According to transition-state theory on optB88-vdW//r2SCAN+rVV10, bis(ethylcyclopentadienyl)ruthenium adsorbed on a full inhibitor layer of aniline (bound by aniline + OH* → C6H6N* + H2O; 4.3 per nm²), less one molecule per cell, on amorphous InGaZnO$_4$ with 6.9 OH per 100 Å² of surface (1.16 nm² cell, gas at 10 Pa) (remark: not checked against measurements; crowded by its periodic images; one patch of a glass that a learned potential made; the slab has a lower form; with estimated vibrations) has a log10 θ$_{eq}$ of the intact molecule at 250 °C, neglecting reactions of -3.5.

According to transition-state theory on HSE06-D3(BJ)//r2SCAN+rVV10, the reaction [C6H6N]* + HfCl4 → Cl* + [C6H6N]HfCl3 at a full inhibitor layer of aniline (bound by aniline + OH* → C6H6N* + H2O; 4.2 per nm²), less one molecule per cell, on amorphous HfO$_2$ with 6.7 OH per 100 Å² of surface (1.19 nm² cell, gas at 10 Pa) (remark: not checked against measurements; from a constrained structure, not a true saddle; one patch of a glass that a learned potential made; the products lie above the transition state; with estimated vibrations) has a log₁₀ of the net reaction rate per surface site (s⁻¹) at 150 °C, side reactions ignored of 1.2, a log₁₀ of the net reaction rate per surface site (s⁻¹) at 250 °C, side reactions ignored of 0.7 and a log₁₀ of the net reaction rate per surface site (s⁻¹) at 350 °C, side reactions ignored of 0.4.

At the transition-state theory on rev-vdW-DF2//r2SCAN+rVV10 (no better than guessing on published processes) level, the initial uptake of MoF6 with no inhibitor on pristine Rh(111) compared with an amorphous Si$_3$N$_4$ surface carrying 4.3 NH$_2$ and 4.3 NH groups per nm² (precursor at 10 Pa) (remark: this method missed its lab check on sticking probabilities; first steps on ideal surfaces, not a film's selectivity; one patch of a glass that a learned potential made; the limits are for a further step that takes 1 s or no time; the slab has a lower form; this approach missed its lab check on selectivity) shows a log10 uptake-rate ratio, Rh(111) over Si$_3$N$_4$, at 250 °C (lower bound) of -9.0, a log10 uptake-rate ratio, Rh(111) over Si$_3$N$_4$, at 400 °C (lower bound) of -9.4, a log10 uptake-rate ratio, Rh(111) over Si$_3$N$_4$, at 550 °C (lower bound) of -9.6, an upper bound on log10 of the uptake-rate ratio, Rh(111) to Si$_3$N$_4$, at 250 °C of 1.8, an upper bound on log10 of the uptake-rate ratio, Rh(111) to Si$_3$N$_4$, at 400 °C of 1.9 and an upper bound on log10 of the uptake-rate ratio, Rh(111) to Si$_3$N$_4$, at 550 °C of 1.9.

At the transition-state theory on optB88-vdW//r2SCAN+rVV10 level, the reaction Mn(EtCp)2 → C14H17Mn* + H* (by C-H scission, on the surface's metal atoms; Mn(EtCp)2 = bis(ethylcyclopentadienyl)manganese) on bare TiN(100) (1.16 nm² cell, gas at 10 Pa) (remark: r2SCAN+rVV10 missed its lab check on sticking probabilities; crowded by its periodic images; the product is barely a minimum; with estimated vibrations) shows a log10 of the reverse rate constant in s⁻¹ at 250 °C of 12.9.